First-principles data

## RP Sr3Ti2O7, (001) film at -0.5% biaxial strain, space group I4/mmm, the ideal Ruddlesden-Popper cell's axes a ≤ b, single domain at 0 K and fixed strain
GGA-PBEsol results
remark: the same calculation in r2SCAN+rVV10 missed its lab check
mean static permittivity: 96.2
static permittivity normal to the film: 30.9
static permittivity along a: 129
static permittivity along b: 129
static permittivity along c: 30.9

## Al-substituted polar orthorhombic Hf0.5Zr0.5O2 with Al on 6.25% of cation sites and 1.56% of the O sites vacant to compensate it, (001) film at 0% biaxial strain, one quasi-random Hf15Zr15Al2O63 cell
GGA-PBEsol results
remark: not checked against measurements
mean static permittivity (at fixed strain): 26.8
static permittivity normal to the film (at fixed strain): 31.4
mean optical permittivity: 5.21
static permittivity along the long axis a (at fixed strain): 21.7
static permittivity along b (at fixed strain): 27.2
static permittivity along the polar axis c (at fixed strain): 31.4

## tetragonal P42/nmc Hf0.5Zr0.5O2 with Sc substituting 12.5% of the cation sites and charge-compensating vacancies on 3.12% of the O sites, clamped to the polar phase's (111) plane at 0% biaxial strain, in its own lowest orientation, one quasi-random Hf14Zr14Sc4O62 cell
GGA-PBEsol results
remark: the same calculation in r2SCAN+rVV10 missed its lab check
mean static permittivity (at fixed strain): 49.8
static permittivity normal to the film (at fixed strain, with its fourfold axis at about 55° to the film's normal): 38.8
lowest principal static permittivity (at fixed strain): 21.4
middle principal static permittivity (at fixed strain): 51.9
highest principal static permittivity (at fixed strain): 76.1

## tetragonal P42/nmc ZrO2 with Ba substituting 3.12% of the cation sites and charge-compensating vacancies on 1.56% of the O sites, clamped to the polar phase's (001) plane at -2% biaxial strain, in its own lowest orientation, one quasi-random Zr31BaO63 cell
r²SCAN results
remark: the same calculation in r2SCAN+rVV10 missed its lab check; the tetragonal cell is distorted, and is tetragonal only on average
mean static permittivity (at fixed strain): 52.2
static permittivity normal to the film (at fixed strain, with its fourfold axis along the film's normal): 21.0
lowest principal static permittivity (at fixed strain): 20.9
middle principal static permittivity (at fixed strain): 56.6
highest principal static permittivity (at fixed strain): 79.0

## tetragonal (P42/nmc) HfO2 with Zr on 25% of the cation sites, with the dopants filling adjacent cation planes in turn, normal to the polar phase's b axis, stress-free, Hf24Zr8O64 cell
GGA-PBEsol results
remark: the same calculation in r2SCAN+rVV10 missed its lab check; functionals disagree widely
mean static permittivity (at fixed strain): 73.2
lowest principal static permittivity (at fixed strain): 18.4
middle principal static permittivity (at fixed strain): 97.9
highest principal static permittivity (at fixed strain): 103.1

## tetragonal Hf0.5Zr0.5O2 (P42/nmc) whose cation sites are 6.25% Al and 6.25% Sc and whose O sites are 3.12% vacant for charge compensation, stress-free, one quasi-random Hf14Zr14Al2Sc2O62 cell
HSE results
remark: the same calculation in r2SCAN+rVV10 missed its lab check; the tetragonal cell is distorted, and is tetragonal only on average; the cell is held, and may deform if free; linear only in small fields
mean static permittivity (at fixed strain): 35.7
lowest principal static permittivity (at fixed strain): 22.0
middle principal static permittivity (at fixed strain): 31.9
highest principal static permittivity (at fixed strain): 53.1

## tetragonal P42/nmc Hf0.5Zr0.5O2 with Be substituting 3.12% of the cation sites and charge-compensating vacancies on 1.56% of the O sites, clamped to the polar phase's (001) plane at -2% biaxial strain, in its own lowest orientation, one quasi-random Zr16Hf15BeO63 cell
r2SCAN+rVV10 results
remark: this method missed its lab check
mean static permittivity (at fixed strain): 37.6
static permittivity normal to the film (at fixed strain, with its fourfold axis in the film's plane): 49.5
lowest principal static permittivity (at fixed strain): 18.7
middle principal static permittivity (at fixed strain): 39.2
highest principal static permittivity (at fixed strain): 54.7

## (101)-oriented TiO2/SiO2 superlattice in the rutile structure, 1 and 1 cation planes in turn, stress-free, space group P21, the ideal rutile cell's axes, single domain at 0 K and fixed strain
r2SCAN+rVV10 with PBEsol's Born charges and ε∞ results
remark: this method missed its lab check; the cell is polar, so this may be a frozen ferroelectric's response; undoped rutile TiO2 comes out much too soft
mean static permittivity: 76.2
static permittivity normal to the layers: 44.6
static permittivity along a: 90.5
static permittivity along b: 106
static permittivity along c: 32.2

## Sr-substituted polar orthorhombic HfO2 with Sr on 6.25% of cation sites and 3.12% of the O sites vacant to compensate it, (001) film at +2% biaxial strain, one quasi-random Hf30Sr2O62 cell
DFT-LDA results
remark: not checked against measurements
mean static permittivity (at fixed strain): 23.3
static permittivity normal to the film (at fixed strain): 23.7
mean optical permittivity: 5.03
static permittivity along the long axis a (at fixed strain): 21.2
static permittivity along b (at fixed strain): 25.0
static permittivity along the polar axis c (at fixed strain): 23.7

## polar orthorhombic (Pca21) Hf0.5Zr0.5O2 with Y on 6.25% of the cation sites and compensating vacancies on 1.56% of the O sites, (001) film at -3% biaxial strain, one quasi-random Hf15Zr15Y2O63 cell
r²SCAN results
remark: not checked against measurements
mean static permittivity (at fixed strain): 21.6
static permittivity normal to the film (at fixed strain): 24.7
mean optical permittivity: 4.82
static permittivity along the long axis a (at fixed strain): 18.5
static permittivity along b (at fixed strain): 21.7
static permittivity along the polar axis c (at fixed strain): 24.7

## P21/c-phase ZrO2 with 12.5% of cation sites Al, 6.25% of cation sites Ge and 3.12% of O sites vacant to compensate charge, stress-free, one quasi-random Zr26Al4Ge2O62 cell
GGA-PBEsol results
mean static permittivity (at fixed strain): 20.5
lowest principal static permittivity (at fixed strain): 17.8
middle principal static permittivity (at fixed strain): 21.3
highest principal static permittivity (at fixed strain): 22.3

## anatase TiO2 with 1 Ga for Ti and 1 Cl for O in 8 formula units, lowest arrangement found, stress-free, space group P1, the ideal anatase cell's axes a ≤ b, single domain at 0 K and fixed strain
r2SCAN+rVV10 with PBEsol's Born charges and ε∞ results
remark: this method missed its lab check
mean static permittivity: 21.9
static permittivity along a: 28.0
static permittivity along b: 17.2
static permittivity along c: 20.6

## Lu-substituted polar orthorhombic ZrO2 with Lu on 18.8% of cation sites and 4.69% of the O sites vacant to compensate it, stress-free, one quasi-random Zr26Lu6O61 cell
HSE results
remark: the polar phase is strongly distorted
mean static permittivity (at fixed strain): 28.2
static permittivity along the long axis a (at fixed strain): 22.9
static permittivity along b (at fixed strain): 25.7
static permittivity along the polar axis c (at fixed strain): 36.0

## tetragonal (P42/nmc) ZrO2 with Gd on 3.12% of the cation sites and F on 1.56% of the anion sites, stress-free, one quasi-random Zr31GdO63F cell
DFT-LDA results
remark: the same calculation in r2SCAN+rVV10 missed its lab check
mean static permittivity (at fixed strain): 40.1
lowest principal static permittivity (at fixed strain): 20.5
middle principal static permittivity (at fixed strain): 48.8
highest principal static permittivity (at fixed strain): 51.0

## polar orthorhombic (Pca21) Hf0.5Zr0.5O2 with Mg on 3.12% of the cation sites and compensating vacancies on 1.56% of the O sites, (001) film at 0% biaxial strain, one quasi-random Zr16Hf15MgO63 cell
GGA-PBEsol results
remark: not checked against measurements
mean static permittivity (at fixed strain): 24.1
static permittivity normal to the film (at fixed strain): 25.4
mean optical permittivity: 5.25
static permittivity along the long axis a (at fixed strain): 21.0
static permittivity along b (at fixed strain): 26.0
static permittivity along the polar axis c (at fixed strain): 25.4

## Ba-alloyed SrTiO3 perovskite with 4 Ba on the Sr sublattice per 8 formula units, one quasi-random cell, (001) film clamped to the lattice of SrMoO3, space group Cc, pseudocubic axes a ≤ b, single domain at 0 K and fixed strain
DFT-LDA results
remark: the same calculation in r2SCAN+rVV10 missed its lab check; a very soft mode makes the permittivity uncertain normal to the film; functionals disagree over twofold along one direction; for one orientation of the dopants; the cell is polar, so this may be a frozen ferroelectric's response; omits the quantum motion that keeps real SrTiO3 non-polar
mean static permittivity: 274
static permittivity normal to the film: 580
static permittivity along a: 119
static permittivity along b: 119
static permittivity along c: 580

## tetragonal P42/nmc Hf0.5Zr0.5O2 with Tb substituting 12.5% of the cation sites and charge-compensating vacancies on 3.12% of the O sites, stress-free, one quasi-random Hf14Zr14Tb4O62 cell
r2SCAN+rVV10 results
remark: this method missed its lab check; the tetragonal cell is distorted, and is tetragonal only on average; nearer to cubic than to tetragonal
mean static permittivity (at fixed strain): 29.8
lowest principal static permittivity (at fixed strain): 25.2
middle principal static permittivity (at fixed strain): 30.9
highest principal static permittivity (at fixed strain): 33.3

## monoclinic (P21/c) Hf0.5Zr0.5O2 with Y on 12.5% of the cation sites and compensating vacancies on 3.12% of the O sites, clamped to the polar phase's (001) plane at -2% biaxial strain, in its own lowest orientation, one quasi-random Hf14Zr14Y4O62 cell
r²SCAN results
remark: not checked against measurements
mean static permittivity (at fixed strain): 17.7
static permittivity normal to the film (at fixed strain, with its long axis along the film's normal and its twofold axis in the film's plane): 15.8
mean optical permittivity: 4.58
lowest principal static permittivity (at fixed strain): 15.5
middle principal static permittivity (at fixed strain): 18.3
highest principal static permittivity (at fixed strain): 19.3

## tetragonal P42/nmc HfO2 with Sc substituting 6.25% of the cation sites and charge-compensating vacancies on 1.56% of the O sites, clamped to the polar phase's (001) plane at -1% biaxial strain, in its own lowest orientation, one quasi-random Hf30Sc2O63 cell
DFT-LDA results
remark: the same calculation in r2SCAN+rVV10 missed its lab check; functionals disagree widely
mean static permittivity (at fixed strain): 45.8
static permittivity normal to the film (at fixed strain, with its fourfold axis in the film's plane): 63.7
lowest principal static permittivity (at fixed strain): 19.1
middle principal static permittivity (at fixed strain): 52.1
highest principal static permittivity (at fixed strain): 66.1

## (In, Ta) co-doped monoclinic ZrO2 (P21/c) with 6.25% In and 6.25% Ta on the cation sites, stress-free, one quasi-random Zr28In2Ta2O64 cell
r2SCAN+rVV10 results
mean static permittivity (at fixed strain): 20.1
lowest principal static permittivity (at fixed strain): 16.3
middle principal static permittivity (at fixed strain): 21.2
highest principal static permittivity (at fixed strain): 22.8

## RP Ca2TiO4, (001) film at 0% biaxial strain, space group Pbca, the ideal Ruddlesden-Popper cell's axes a ≤ b, single domain at 0 K and fixed strain
r2SCAN+rVV10 with PBEsol's Born charges and ε∞ results
remark: this method missed its lab check
mean static permittivity: 54.2
static permittivity normal to the film: 18.1
static permittivity along a: 72.2
static permittivity along b: 72.2
static permittivity along c: 18.1

## Ge:ZrO2 in the monoclinic P21/c structure at 6.25% cation substitution, the dopants filling consecutive adjacent cation planes normal to the polar phase's c axis, stress-free, Zr30Ge2O64 cell
r²SCAN results
mean static permittivity (at fixed strain): 20.2
lowest principal static permittivity (at fixed strain): 17.0
middle principal static permittivity (at fixed strain): 20.6
highest principal static permittivity (at fixed strain): 22.9

## (Gd, Ta) co-doped monoclinic ZrO2 (P21/c) with 12.5% Gd and 12.5% Ta on the cation sites, stress-free, one quasi-random Zr24Gd4Ta4O64 cell
HSE results
mean static permittivity (at fixed strain): 20.3
lowest principal static permittivity (at fixed strain): 16.7
middle principal static permittivity (at fixed strain): 21.1
highest principal static permittivity (at fixed strain): 23.3

## monoclinic (P21/c) ZrO2 with La on 6.25% of the cation sites and compensating vacancies on 1.56% of the O sites, clamped to the polar phase's (111) plane at +1% biaxial strain, in its own lowest orientation, one quasi-random Zr30La2O63 cell
r2SCAN+rVV10 results
remark: not checked against measurements
mean static permittivity (at fixed strain): 22.1
static permittivity normal to the film (at fixed strain, with its long axis at about 55° to the film's normal, its twofold axis at about 55° to the film's normal and the normal within its obtuse angle): 23.3
mean optical permittivity: 5.02
lowest principal static permittivity (at fixed strain): 19.9
middle principal static permittivity (at fixed strain): 22.4
highest principal static permittivity (at fixed strain): 24.1

## polar orthorhombic (Pca21) ZrO2 with Sc on 3.12% of the cation sites and F on 1.56% of the anion sites, stress-free, one quasi-random Zr31ScO63F cell
r2SCAN+rVV10 results
mean static permittivity (at fixed strain): 24.6
static permittivity along the long axis a (at fixed strain): 21.1
static permittivity along b (at fixed strain): 26.2
static permittivity along the polar axis c (at fixed strain): 26.4

## (101)-oriented TiO2/GeO2 superlattice in the rutile structure, 2 and 1 cation planes in turn, stress-free, space group P21/c, the ideal rutile cell's axes, single domain at 0 K and fixed strain
DFT-LDA results
remark: the same calculation in r2SCAN+rVV10 missed its lab check; undoped rutile TiO2 comes out much too soft
mean static permittivity: 39.0
static permittivity normal to the layers: 34.7
static permittivity along a: 35.3
static permittivity along b: 45.6
static permittivity along c: 36.0

## tetragonal (P42/nmc) ZrO2 with Bi on 12.5% of the cation sites and compensating vacancies on 3.12% of the O sites, stress-free, one quasi-random Zr28Bi4O62 cell
HSE results
remark: the same calculation in r2SCAN+rVV10 missed its lab check; the tetragonal cell is distorted, and is tetragonal only on average
mean static permittivity (at fixed strain): 46.5
lowest principal static permittivity (at fixed strain): 24.6
middle principal static permittivity (at fixed strain): 45.3
highest principal static permittivity (at fixed strain): 69.6

## monoclinic (P21/c) Hf0.5Zr0.5O2 with uncompensated vacancies on 3.12% of the O sites, clamped to the polar phase's (111) plane at +2% biaxial strain, in its own lowest orientation, one quasi-random Hf16Zr16O62 cell
r2SCAN+rVV10 results
remark: not checked against measurements
mean static permittivity (at fixed strain): 20.1
static permittivity normal to the film (at fixed strain, with its long axis at about 55° to the film's normal, its twofold axis at about 55° to the film's normal and the normal within its obtuse angle): 20.7
mean optical permittivity: 5.31
lowest principal static permittivity (at fixed strain): 17.5
middle principal static permittivity (at fixed strain): 20.9
highest principal static permittivity (at fixed strain): 21.9

## tetragonal P42/nmc ZrO2 with Gd substituting 12.5% of the cation sites and charge-compensating vacancies on 3.12% of the O sites, clamped to the polar phase's (111) plane at 0% biaxial strain, in its own lowest orientation, one quasi-random Zr28Gd4O62 cell
DFT-LDA results
remark: the same calculation in r2SCAN+rVV10 missed its lab check; the tetragonal cell is distorted, and is tetragonal only on average
mean static permittivity (at fixed strain): 33.0
static permittivity normal to the film (at fixed strain, with its fourfold axis at about 55° to the film's normal): 29.9
lowest principal static permittivity (at fixed strain): 28.5
middle principal static permittivity (at fixed strain): 31.8
highest principal static permittivity (at fixed strain): 38.6

## anatase TiO2 supercell of 12 formula units with 2 Ti replaced by Y and 1 O vacancy, lowest arrangement found, stress-free, space group P1, the ideal anatase cell's axes a ≤ b, single domain at 0 K and fixed strain
DFT-LDA results
remark: the same calculation in r2SCAN+rVV10 missed its lab check; the cell is polar, so this may be a frozen ferroelectric's response
mean static permittivity: 34.0
static permittivity along a: 45.2
static permittivity along b: 35.5
static permittivity along c: 21.4

## Sr-site co-doped Ruddlesden-Popper Sr2TiO4 (2 La + 2 Na per 4-formula-unit cell), lowest arrangement found, stress-free, space group Cmm2, the ideal Ruddlesden-Popper cell's axes a ≤ b, single domain at 0 K and fixed strain
r2SCAN+rVV10 with PBEsol's Born charges and ε∞ results
remark: this method missed its lab check; the cell is polar, so this may be a frozen ferroelectric's response
mean static permittivity: 35.9
static permittivity along a: 42.8
static permittivity along b: 44.1
static permittivity along c: 20.8

## P21/c-phase Hf0.5Zr0.5O2 with 12.5% of cation sites La, 6.25% of cation sites Ge and 3.12% of O sites vacant to compensate charge, stress-free, one quasi-random Hf13Zr13La4Ge2O62 cell
DFT-LDA results
mean static permittivity (at fixed strain): 20.0
lowest principal static permittivity (at fixed strain): 16.8
middle principal static permittivity (at fixed strain): 21.2
highest principal static permittivity (at fixed strain): 21.8